DFT results

## Hg3WN4 (I-42m), -2% uniaxial strain along [001]
r²SCAN results
strain energy: 1.239 meV per atom
applied uniaxial stress (σ > 0 for tension): -1.153 GPa